DFT results

[ωB97X-D3(BJ)] gaseous CrO2H(OiPr), name: hydrido(isopropoxo)dioxochromium: largest O-Cr-O angle = 117 degrees